At the LDA level, IrCo₃ (R3̄m) shows a density of states within about 0.2 eV of the Fermi level of 1.490 states/eV per atom, a mean Fermi velocity of 2.719 10⁵ m/s, a spin polarisation near the Fermi level of -26.95 % and a largest spin moment on one atom of 1.674 μB.

According to LDA, ZrMoS4 (P-6m2) (remark: doubtful) has a density of states within about 0.2 eV of the Fermi level of 0.185 states/eV per atom.